DFT results

Q: What does RPBE + transition-state theory with a kT/h prefactor give for a Ge dangling bond (backed by two Ge and one Si) near the interface of SiO2 on relaxed Si0.25Ge0.75(001) (0.5 Å into the Si0.25Ge0.75 from interface 2, total charge 0, reaction: Ge-H + H2O → Ge-OH + H2) (remark: one path at one site in one model; the products have a lower arrangement; not checked against measurements)?
A: The log10 of the backward rate constant in s⁻¹, including ZPE correction, at 125 °C is 1.7 and the log10 of the backward rate constant in s⁻¹, including ZPE correction, at 400 °C is 6.5.

Q: What does r²SCAN + transition-state theory with a kT/h prefactor give for threefold-coordinated Ge atom bonded to two Ge and one O, close to the Al2O3/Ge(001) interface (0.3 Å into the Ge from interface 2, the lower (001) face of Ge against Al2O3, total charge 0, reaction: Ge-H → bare Ge + H on a nearby anion) (remark: one path at one site in one model; the products have a lower arrangement; not checked against measurements)?
A: The log10 of the backward rate constant in s⁻¹, including ZPE correction, at 125 °C is 9.9 and the log10 of the backward rate constant in s⁻¹, including ZPE correction, at 400 °C is 11.4.

Q: What does r²SCAN+rVV10 + transition-state theory with a kT/h prefactor give for an In DB (neighbors: 2 As, 1 O) near the HfO2/InAs(001) interface (In-terminated InAs) (0.3 Å into the InAs from interface 1, the upper cation-terminated (001) face of InAs against HfO2, total charge 0, reaction: In• + NH3 → In-NH2 + H) (remark: one path at one site in one model; the released atom ends up bonded, not free; not checked against measurements)?
A: The log10 of the backward rate constant in s⁻¹, including ZPE correction, at 125 °C is 2.5 and the log10 of the backward rate constant in s⁻¹, including ZPE correction, at 400 °C is 7.0.

Task: estimate the HISS + transition-state theory with a kT/h prefactor result for the •Si≡O3 defect near the interface of SiO2 on Si-strained Si0.75Ge0.25(001) (3.6 Å into the amorphous SiO2 from interface 2, total charge 0, reaction: Si-H + NH3 → Si-NH2 + H2) (remark: one path at one site in one model; an end point may not be fully relaxed; the products have a lower arrangement; not checked against measurements).
Answer: log10 of the backward rate constant in s⁻¹, including ZPE correction, at 125 °C -10.4 and log10 of the backward rate constant in s⁻¹, including ZPE correction, at 400 °C -0.6

Q: What does LC-ωPBE + transition-state theory with a kT/h prefactor give for a threefold-coordinated Ge atom with one dangling bond and three Ge neighbours, near the interface between GeO2 and Ge(111) (1.0 Å into the Ge from interface 1, total charge 0, reaction: Ge• + H2 → Ge-H + H) (remark: one path at one site in one model; the released atom ends up bonded, not free; may include a change elsewhere in the stack; not checked against measurements)?
A: The log10 of the backward rate constant in s⁻¹, including ZPE correction, at 125 °C is -6.2 and the log10 of the backward rate constant in s⁻¹, including ZPE correction, at 400 °C is 1.8.

Task: estimate the RPBE + transition-state theory with a kT/h prefactor result for a Si dangling bond (two Si and one O back bonds) near the interface of Al-doped HfO2/SiO2/Si(001) (0.4 Å into the Si from interface 4, the lower (001) face of Si against SiO2, total charge 0, reaction: Si• + H2 → Si-H + H) (remark: one path at one site in one model; the released atom ends up bonded, not free; an end point may not be fully relaxed; more than one step, with one saddle converged; the same calculation in HSE06 missed its lab check).
Answer: log10 of the backward rate constant in s⁻¹, including ZPE correction, at 125 °C 3.6 and log10 of the backward rate constant in s⁻¹, including ZPE correction, at 400 °C 7.7

Task: estimate the r²SCAN + transition-state theory with a kT/h prefactor result for an As dangling bond (backed by one As, one Ga and one In) near the interface of Al2O3 on As-terminated In0.5Ga0.5As(001) (1.4 Å into the In0.5Ga0.5As from interface 2, the lower As-terminated (001) face of In0.5Ga0.5As against Al2O3, total charge 0, reaction: As-H + H2O → As-OH + H2) (remark: one path at one site in one model; an end point may not be fully relaxed; may include a change elsewhere in the stack; more than one step, with one saddle converged; not checked against measurements).
Answer: log10 of the backward rate constant in s⁻¹, including ZPE correction, at 125 °C 7.3 and log10 of the backward rate constant in s⁻¹, including ZPE correction, at 400 °C 9.8

Task: estimate the HSE06 + transition-state theory with a kT/h prefactor result for a Si dangling bond (backed by two N and one O) near the interface of SiO2 on Si3N4 (0.7 Å into the amorphous Si3N4 from interface 2, total charge +1, reaction: Si-H → bare Si + H on a nearby anion) (remark: one path at one site in one model; not checked against measurements).
Answer: log10 of the backward rate constant in s⁻¹, including ZPE correction, at 125 °C -16.0 and log10 of the backward rate constant in s⁻¹, including ZPE correction, at 400 °C -3.9

Task: estimate the HISS + transition-state theory with a kT/h prefactor result for a normal Hf-O bond near the amorphous HfO2/amorphous SiO2 interface (model 2) (0.9 Å into the amorphous HfO2 from interface 1, total charge 0, reaction: among the atoms of Hf-O + H2, a step that breaks Hf-O and H-H and forms Hf-O, Hf-H, Hf-O and O-H) (remark: one path at one site in one model; a more direct path may be much lower; may include a change elsewhere in the stack; the end differs between HSE06 and r2SCAN; not checked against measurements).
Answer: log10 of the backward rate constant in s⁻¹, including ZPE correction, at 125 °C 6.3 and log10 of the backward rate constant in s⁻¹, including ZPE correction, at 400 °C 9.3

Task: estimate the HSE06 + transition-state theory with a kT/h prefactor result for a threefold-coordinated Si atom with one dangling bond and three Si neighbours, near the interface between HfO2 and Si(001) (0.7 Å into the Si from interface 2, the lower (001) face of Si against HfO2, total charge 0, reaction: Si• + H2S → Si-SH + H) (remark: one path at one site in one model; a route with other bond changes is lower; the released atom ends up bonded, not free; not checked against measurements).
Answer: log10 of the backward rate constant in s⁻¹, including ZPE correction, at 125 °C 2.3 and log10 of the backward rate constant in s⁻¹, including ZPE correction, at 400 °C 6.9

Task: estimate the HISS + transition-state theory with a kT/h prefactor result for a Si dangling bond (backed by three Si, a centre of the Pb family) near the interface of SiO2/Si(001) (0.9 Å into the Si from interface 1, total charge 0, reaction: Si-H + H2O → Si-OH + H2) (remark: one path at one site in one model; not checked against measurements).
Answer: log10 of the backward rate constant in s⁻¹, including ZPE correction, at 125 °C -14.5 and log10 of the backward rate constant in s⁻¹, including ZPE correction, at 400 °C -3.1

Q: What does HISS + transition-state theory with a kT/h prefactor give for near-interfacial V_O in an amorphous La2O3/SiO2 bilayer, both layers amorphous (1.2 Å into the amorphous SiO2 from interface 1, total charge 0, reaction: Si-Si + H2O → Si-OH + H-Si) (remark: one path at one site in one model; a route with other bond changes is lower; not checked against measurements)?
A: The log10 of the backward rate constant in s⁻¹, including ZPE correction, at 125 °C is -30.1 and the log10 of the backward rate constant in s⁻¹, including ZPE correction, at 400 °C is -12.3.

Q: What does HISS + transition-state theory with a kT/h prefactor give for a regular bond between Si and O near the interface of amorphous SiO2 on β-phase Ga2O3(-201) (1.7 Å into the amorphous SiO2 from interface 1, total charge 0, reaction: Si-O + H2O → Si-OH + H-O) (remark: one path at one site in one model; the bonds that change differ from those named; not checked against measurements)?
A: The log10 of the backward rate constant in s⁻¹, including ZPE correction, at 125 °C is -2.3 and the log10 of the backward rate constant in s⁻¹, including ZPE correction, at 400 °C is 4.1.

Task: estimate the r²SCAN + transition-state theory with a kT/h prefactor result for an N vacancy near the interface of SiO2 on GaN(1-100) (6.2 Å into the GaN from interface 1, total charge +1, reaction: the N vacancy + H2 → 2 H on its cations) (remark: one path at one site in one model; not checked against measurements).
Answer: log10 of the backward rate constant in s⁻¹, including ZPE correction, at 125 °C -12.4 and log10 of the backward rate constant in s⁻¹, including ZPE correction, at 400 °C -1.8

Q: What does r²SCAN + transition-state theory with a kT/h prefactor give for V_N near the interface of coherently strained Al0.25Ga0.75N on GaN(0001) (4.2 Å into the GaN from interface 1, the Ga face, (0001), of GaN against Al0.25Ga0.75N, total charge +1, reaction: the N vacancy + H2 → 2 H on its cations) (remark: one path at one site in one model; not checked against measurements)?
A: The log10 of the backward rate constant in s⁻¹, including ZPE correction, at 125 °C is -11.0 and the log10 of the backward rate constant in s⁻¹, including ZPE correction, at 400 °C is -1.0.

Q: What does r²SCAN + transition-state theory with a kT/h prefactor give for an O vacancy near the SiO2/Si0.5Ge0.5(001) interface, Si0.5Ge0.5 coherently strained to Si (5.7 Å into the amorphous SiO2 from interface 1, total charge 0, reaction: Si-Si + HF → Si-F + H-Si) (remark: one path at one site in one model; not checked against measurements)?
A: The log10 of the backward rate constant in s⁻¹, including ZPE correction, at 125 °C is -33.3 and the log10 of the backward rate constant in s⁻¹, including ZPE correction, at 400 °C is -14.2.

Task: estimate the r²SCAN + transition-state theory with a kT/h prefactor result for a Si dangling bond (backed by two Si and one O) near the interface of Al2O3 on Si(001) (0.6 Å into the Si from interface 1, the upper (001) face of Si against Al2O3, total charge +1, reaction: Si-H → bare Si + H in a nearby bond) (remark: one path at one site in one model; the same calculation in HSE06 missed its lab check).
Answer: log10 of the backward rate constant in s⁻¹, including ZPE correction, at 125 °C 4.6 and log10 of the backward rate constant in s⁻¹, including ZPE correction, at 400 °C 8.2

Q: What does RPBE + transition-state theory with a kT/h prefactor give for an As dangling bond backed by two Ga and one As, near the Al2O3/As-terminated GaAs(001) interface (1.6 Å into the GaAs from interface 2, the lower As-terminated (001) face of GaAs against Al2O3, total charge 0, reaction: As-H → H in one of that atom's back bonds) (remark: one path at one site in one model; the bonds that change differ from those named; not checked against measurements)?
A: The log10 of the backward rate constant in s⁻¹, including ZPE correction, at 125 °C is 1.5 and the log10 of the backward rate constant in s⁻¹, including ZPE correction, at 400 °C is 6.4.

Task: estimate the HISS + transition-state theory with a kT/h prefactor result for nitrogen vacancy near the Al2O3/Al0.25Ga0.75N(0001) interface (6.1 Å into the Al0.25Ga0.75N from interface 2, the N face, (000-1), of Al0.25Ga0.75N against Al2O3, total charge +1, reaction: the N vacancy + H2 → 2 H on its cations) (remark: one path at one site in one model; the H2 is bound to the site; more than one step, with one saddle converged; not checked against measurements).
Answer: log10 of the backward rate constant in s⁻¹, including ZPE correction, at 125 °C -13.9 and log10 of the backward rate constant in s⁻¹, including ZPE correction, at 400 °C -2.7